Calculated properties

rev-vdW-DF2 gives the band of the symmetric C-H stretch of CH3 bonded to O (3 modes per cell) at the reacting site after the step O-H* + Si(nPr)(OMe)3 → O-Si(OMe)3* + C3H8 on a-SiO$_{2}$ surface at a coverage of 4.1 OH/nm² (slab model with a cell area of 1.5 nm²) (remark: not checked against measurements; one small patch, and a learned potential made the glass; the product may have lower forms) an IR intensity per cell with the field normal to the surface of 16 km/mol.